Calculated properties

With hybrid DFT (HSE06), we obtain for substitutional nickel on the rhodium site (NiRh) (4-fold site) in Mg<sub>2</sub>Rh<sub>5</sub>AlB<sub>2</sub> [P4/mbm, #127] (doped with 5% nickel) (remark: doubtful: differences from other cells or methods may come from unequal k-meshes, smearings or other settings) an electronic density of states near the Fermi level (within about 0.4 eV) of 0.214 states/eV per atom.
Calculations on the (100) face of ScAu<sub>3</sub> [Pmmn, #59] (t<sub>film</sub> = 7.2 Å) with hybrid DFT (HSE06) (remark: doubtful: it includes the strain energy of another functional's geometry) yield a specific surface energy of 1.09 J m-2.
With hybrid DFT (HSE06), we obtain for the (110) face of TlPS<sub>3</sub> [Immm, #71] (t<sub>film</sub> = 15.4 Å) a mean nearest-neighbour distance of 2.263 Å, a film thickness (nucleus to nucleus) of 13.39 Å and a minimum interatomic distance of 1.968 Å.
With hybrid DFT (HSE06), we obtain for Mg5S3Se2 [Immm] a volume per atom of 18.7 Å³ per atom.
With DFT (r2SCAN), we obtain for a neutral aluminum-site vacancy (VAl) (next to 4 Pt) in Pt<sub>2</sub>CuAl<sub>3</sub> [P-4m2, #115] (24 atoms per supercell) a mean outward relaxation of the nearest neighbours around the defect of 0.018 Å and a maximum host-atom displacement of 0.045 Å.
With r2SCAN+SOC, we obtain for the (11-20) face of Mo<sub>4</sub>C<sub>3</sub> [R3m, #160] (t<sub>film</sub> = 4.5 Å) a work function φ of 4.18 eV.
Calculations on Fe<sub>4</sub>CoGa<sub>2</sub> [R-3m, #166] with DFT (r2SCAN) (remark: doubtful) yield a compression modulus of 148 GPa.
Calculations on substitutional indium on the palladium site (InPd) in BaPdRhGe<sub>2</sub> [I-4m2, #119] (1 out of 5) with DFT (PBEsol) yield an electronic density of states near the Fermi level (within about 0.4 eV) of 0.641 states/eV per atom.
With SevenNet-0 (machine-learned potential), we obtain for TiPt4Au4 [Cm] a compression modulus of 184 GPa.
With r2SCAN+rVV10, we obtain for the (110) face of LiTiFePt [F-43m, #216] (t<sub>film</sub> = 8.3 Å) (remark: doubtful) a net magnetization of 0.37 Bohr magnetons per atom.
Calculations on a neutral silicon-site vacancy (VSi) (site 3 of 5) in Sn<sub>3</sub>Si<sub>5</sub>CGe<sub>7</sub> [Cm, #8] (supercell size: 48 atoms, reference: pure elements) with hybrid DFT (HSE06) (remark: doubtful: it includes the strain energy of another functional's geometry) yield a formation energy E<sub>f</sub> of 3.25 eV.
With HSE12s, we obtain for the (10-10) face of Ni<sub>6</sub>Ge<sub>2</sub>Si [P-62m, #189] (t<sub>film</sub> = 16.7 Å) a calculated electronic band gap of 0.00 eV.